First-principles data

| crystal | symmetry | theory | result |
|---|---|---|---|
| TlTaSe$_3$ | Pnma | r2SCAN+rVV10 | calculated E$_g$ (direct) 0.38 eV; calculated electronic band gap E$_g$ with SOC included 0.37 eV |
| EuTaO4 | #15 | r2SCAN shifted to the HSE06 gap | direct absorption onset at α = 1 μm⁻¹ 3.47 eV; calculated onset–gap separation (E$_{onset}$ − E$_{gap}$) 0.08 eV; direct absorption onset at α = 10 μm⁻¹ 3.55 eV; linear absorption coefficient (direct transitions, 589 nm) 0.00 per μm; ideal solar conversion efficiency of a 0.5 micron thick PV cell without phonon-assisted absorption 1.5 % |
| BaSn$_2$Te$_3$ | P$\bar{3}$m1 | r2SCAN+rVV10 shifted to the HSE06 gap | refractive index in the long-wavelength limit 3.88; electronic contribution to the dielectric constant 15.0; refractive index at 589 nm 5.59; optical birefringence (λ → ∞) 0.261; birefringence value (Δn) at λ = 589 nm 0.764; direct absorption onset at α = 1 μm⁻¹ 1.41 eV |
| Bi$_2$Ge$_2$O$_7$ | C2/m | GW (G0W0 from r2SCAN) | calculated band gap 3.7 eV |
| Ta$_2$Co$_2$InSb | I$\bar{4}$2d | r2SCAN | calculated min. direct gap (incl. SOC) 0.94 eV |
| La$_5$Al$_2$Sb | I4/mcm | r2SCAN | mean Bader atomic volume of lanthanum 28.9 Å³; mean Bader atomic volume of aluminum 33.2 Å³; mean Bader atomic volume of antimony 41.8 Å³ |
| MnHfSnO$_6$ | P4$_2$nm | r2SCAN+U | electron effective mass 1.20 m_e |
| Rb(H2SeO3)(HSeO3) | P212121 | r2SCAN | ΔH$_f$ -1.1 eV per atom |